Calculated properties

HSE06+D3 run on AgBSe2 (P-1) finished: electron effective mass m* = 0.39 m_0
r²SCAN run on L21 Co2FeSi, tin atom occupying a silicon lattice site (Sn_Si), on 1 of 8 sublattice sites finished: substitution energy = 1.91 eV
PBEsol run on cesium sodium mercury telluride CsNaHgTe2 (I-4m2), (100) face, film thickness 7.1 Å finished: specific surface energy = 0.33 J/m²
PBEsol run on cobalt zirconium silicide Co2ZrSi2 (I4/mmm), aluminum atom occupying a cobalt lattice site (Al_Co), on 1 of 10 sublattice sites finished: substitution energy = 1.23 eV
LDA run on TiAu3Zn3 intermetallic (R-3), (10-11) face, film thickness 11.0 Å finished: magnetic moment per atom = 0.00 Bohr magnetons per atom
WC run on L10 PtHg(110) surface, film thickness 8.4 Å finished: density of electronic states g(E) within roughly 0.2 eV on either side of the Fermi level = 0.375 states/eV per atom
r²SCAN run on CsGaSe2 (C2/c), (100) surface, 10.5 Å film finished: IP = 4.96 eV
PET-OMAD-S (machine-learned potential) run on YSc4Ir5 (P4/mmm), neutral Y-on-Sc antisite (8-fold site), 40-atom cell, from the pure elements finished: E_form = 0.79 eV
HSE06 run on Hg2NiTeO6 (R-3), neutral oxygen monovacancy (V_O), 40-atom simulation cell, with respect to the elemental phases (remark: not the ground state; doubtful: it includes the strain energy of another functional's geometry) finished: E_form = 2.41 eV
WC run on RhCoAl2 intermetallic (Fm-3m), (110) face, film thickness 12.3 Å finished: work function Φ = 4.95 eV
HSE06 run on magnesium cadmium tin oxide Mg3CdSn2O8 (Imm2) finished: calculated widest band gap in the vicinity of the Fermi level = 3.701 eV, calculated energy separation between the highest filled and lowest empty states = 3.701 eV
GLLB-SC run on Ge2Si(101) surface (I41/amd), hydrogen-terminated film, 11.6 Å thick finished: calculated Eg (direct) = 1.632 eV
vdW-DF-cx run on MgPt2Al intermetallic (I4/mmm), (100) face, film thickness 10.2 Å finished: density of electronic states g(E) within roughly 0.2 eV on either side of the Fermi level = 0.417 states/eV per atom
PBEsol run on Rb2NbCl4Br2 (I4/mmm) finished: incompressibility = 14 GPa
LDA run on Pt2BiSb (P-6m2) finished: density of electronic states g(E) within roughly 0.4 eV on either side of the Fermi level = 0.500 states/eV per atom
PBEsol run on RhPtNiAl3 (P4mm), Zn substituting for Al (next to 5 Al, 4 Ni and 4 Pt), 1 in 12 finished: density of electronic states g(E) within roughly 0.4 eV on either side of the Fermi level = 0.389 states/eV per atom
HSE06 run on Ti4AuInC2 (P-6m2) (remark: doubtful: it includes the strain energy of another functional's geometry) finished: heat of formation = -0.77 eV atom⁻¹
MEAM (force field) run on Fe5CoNi4 intermetallic (P4/m), (110) face, film thickness 7.9 Å finished: specific surface energy = 2.33 J/m²
HISS run on tin zinc sulfide SnZnS2 (P63mc) finished: calculated Eg (direct) = 2.536 eV
r²SCAN run on Ti2Co2Ni2GaAl (P-4m2), neutral cobalt-on-gallium antisite defect (Co_Ga), 32-atom host supercell finished: average outward displacement of the defect's nearest neighbors = -0.011 Å, maximum host-atom displacement = 0.020 Å
PBEsol run on barium gold germanide Ba2Au6Ge3 (P31m), neutral germanium-on-gold antisite defect (Ge_Au) (4-fold site), 33-atom host supercell finished: density of electronic states g(E) within roughly 0.4 eV on either side of the Fermi level = 0.397 states/eV per atom
r²SCAN run on Sc4AuGa3 intermetallic (Pmm2), neutral scandium monovacancy (V_Sc) (next to 1 Au and 6 Ga), 32-atom simulation cell, with respect to the elemental phases finished: E_form = 2.79 eV
r²SCAN run on BaSrAl4 intermetallic (F-43m), calcium atom occupying a strontium lattice site (Ca_Sr), on 1 of 4 sublattice sites finished: substitution energy = -0.02 eV
LDA run on Mg4Au2Zn intermetallic (R-3m), aluminum atom occupying a zinc lattice site (Al_Zn), on 1 of 7 sublattice sites finished: density of electronic states g(E) within roughly 0.4 eV on either side of the Fermi level = 0.286 states/eV per atom
LDA run on potassium cadmium oxide K2CdO2 (Pbcn), (010) face, film thickness 12.3 Å finished: specific surface energy = 0.77 J/m²
LDA run on MoCr4 intermetallic (I4/m), (100) face, film thickness 9.7 Å finished: work function Φ = 4.61 eV
r²SCAN run on LaScBi2O6 (R3), Cd substituting for Bi (site 2 of 2), 1 in 6 finished: net spin magnetisation per cell = 1 Bohr magnetons, largest on-site spin moment = 0.188 Bohr magnetons
HSEsol run on lanthanum scandium titanium oxide La2ScTiO6 (P21/c) finished: largest on-site spin moment = 0.715 Bohr magnetons
r²SCAN run on scandium tantalum niobium oxide Sc2TaNbO8 (Immm) finished: calculated bandgap = 2.68 eV
r2SCAN+D3(BJ) run on orthorhombic antiperovskite Ba3GeO(001) surface, film thickness 3.7 Å finished: specific surface energy = 0.62 J/m²
SG4 run on ZrRhAg2 intermetallic (I4/mmm), (100) face, film thickness 3.8 Å finished: work function Φ = 3.95 eV
PET-MAD-S 1.6 (machine-learned potential) run on TiTaSi (P4/nmm) finished: Voigt–Reuss–Hill shear modulus = 70.02 GPa, aggregate Young's modulus Y (VRH) = 182.2 GPa, C11 = 202.4 GPa, C12 = 156.7 GPa, C13 = 85.53 GPa, C33 = 317.2 GPa